Computed values

| formula | theory | remark | result |
|---|---|---|---|
| nickel monoboride (010) (Cmcm)/magnesium oxide (100) (Fm-3m) interface | r²SCAN+rVV10 | - | shortest distance across 2.16 Å; interface dipole 2.23 eV |
| InGaAs (87.5% In)/In₀.₁₈₇₅Al₀.₈₁₂₅As₀.₄₃₇₅Sb₀.₅₆₂₅ heterojunction, pseudomorphic on In₀.₆₂₅Al₀.₃₇₅As(001) | HSE06 with spin–orbit coupling | - | electron barrier from the first layer into the second 1.17 eV; hole barrier from the first layer into the second -0.0740 eV; computed first layer's gap 0.362 eV; computed second layer's gap 1.46 eV |
| tungsten mononitride (10-10) (P-6m2) contact to zirconia (001) (P4₂/nmc), lattice match 2 | r²SCAN+rVV10 with HSE06 band edges | this method failed a lab check: a barrier's change between two metals on one substrate | electron barrier 1.95 eV; hole barrier 3.74 eV |
| Ta₂GaC (0001) (P6₃/mmc) contact to boron nitride (0001) (P6₃/mmc) | r²SCAN+rVV10 with HSE06 band edges | this method failed a lab check: a barrier's change between two metals on one substrate | electron barrier 2.47 eV; hole barrier 3.05 eV |